First-principles data

* bare NiSi(010), in the setting Pnma, whose b is the shortest axis, recoil ejection of Ni from the surface, θ = 0° kick along the outward normal to Ni, 7.637 eV, anchored by 3 Ni-Ni and 4 Ni-Si bonds, 0.03 Å below the highest atom, 1.13 nm² cell, 0 K, single trajectory: r2SCAN molecular dynamics kinetic energy of the Ni along the normal (at 10.31 fs) 6.94 eV, kinetic energy of the Ni along the normal (at 22.11 fs) 5.55 eV, kinetic energy of the Ni along the normal (at 35.45 fs) 4.29 eV, kinetic energy of the Ni along the normal (at 47.94 fs) 3.40 eV, kinetic energy of the Ni along the normal (at 65.15 fs) 2.38 eV, kinetic energy of the Ni along the normal (at 86.06 fs) 1.49 eV